When Hf₂I₆Ti (space group R-3m, rhombohedral) is calculated with r²SCAN+rVV10, the ρ is 7.07 g/cm3 and the cohesive energy is 3.81 eV per atom.
When SrSiO2Se (space group Cm) is calculated with r²SCAN+rVV10, the ρ is 3.69 g/cm3, the energy above the lowest-energy combination of other phases is 195 meV/atom and the cohesive energy is 5.62 eV per atom.
When BaF₆Ni₂ (space group Fm-3m, cubic) is calculated with r2SCAN, the ρ is 4.84 g/cm3, the energy above the lowest-energy combination of other phases is 29 meV/atom and the cohesive energy is 4.74 eV per atom.
We ran r²SCAN+rVV10 on ordered Ga₀.₂Al₀.₈As (space group P2₁, monoclinic) and found that its ρ is 4.04 g/cm3, its energy above the lowest-energy combination of other phases is 10 meV/atom and its cohesive energy is 3.90 eV per atom.
When B₂O₁₃Si₅ (space group P-6, hexagonal) is calculated with r2SCAN, the ρ is 1.61 g/cm3, the energy above the lowest-energy combination of other phases is 34 meV/atom and the cohesive energy is 6.50 eV per atom.
We ran r²SCAN+rVV10 on Ca₂LiN₃V (space group C2/m, monoclinic) and found that its ρ is 3.31 g/cm3, its energy above the lowest-energy combination of other phases is 33 meV/atom and its cohesive energy is 4.86 eV per atom.
We ran r²SCAN+rVV10 on Cu₂RaSe₄Th (space group C2/m, monoclinic) and found that its ρ is 7.00 g/cm3, its energy above the lowest-energy combination of other phases is 19 meV/atom and its cohesive energy is 4.81 eV per atom.
We ran r²SCAN+rVV10 on Ag₃Bi₂Rb₃ (space group R-3m, rhombohedral) and found that its ρ is 6.13 g/cm3 and its cohesive energy is 2.44 eV per atom.
We ran r²SCAN+U on F₇FeMn₂ (space group C2/m, monoclinic) and found that its ρ is 3.49 g/cm3 and its energy above the lowest-energy combination of other phases is 45 meV/atom.
When Ni₂S₂Zr₃ (space group R-3m, rhombohedral) is calculated with r2SCAN, the ρ is 6.40 g/cm3, the energy above the lowest-energy combination of other phases is 235 meV/atom, the cohesive energy is 5.63 eV per atom and the total DOS at the Fermi energy is 0.93 per eV per atom.
We ran PBE on Al₂CaS₄ (space group I-4, tetragonal) and found that its ρ is 2.21 g/cm3, its energy above the lowest-energy combination of other phases is 41 meV/atom and its cohesive energy is 4.38 eV per atom.
We ran r2SCAN on Cm2Au2In (space group P4/mbm) and found that its ρ is 13.52 g/cm3, its energy above the lowest-energy combination of other phases is -7 meV/atom, its cohesive energy is 4.14 eV per atom and its total DOS at the Fermi energy is 0.57 per eV per atom.
We ran PBE on Au₄Ho (space group P2₁/m, monoclinic) and found that its ρ is 16.22 g/cm3 and its total DOS at the Fermi energy is 0.33 per eV per atom.
When Br₄S₈TeV₄ (space group Pmmn, orthorhombic) is calculated with r²SCAN+rVV10, the ρ is 3.43 g/cm3, the energy above the lowest-energy combination of other phases is 66 meV/atom and the cohesive energy is 3.93 eV per atom.
When BCPdY (space group P4/nmm, tetragonal) is calculated with r²SCAN+rVV10, the ρ is 6.72 g/cm3, the energy above the lowest-energy combination of other phases is 49 meV/atom, the cohesive energy is 6.34 eV per atom and the total DOS at the Fermi energy is 0.19 per eV per atom.
We ran r²SCAN+D3 on ClO₆Sb₃Te (space group Cm, monoclinic) and found that its ρ is 4.19 g/cm3 and its energy above the lowest-energy combination of other phases is 69 meV/atom.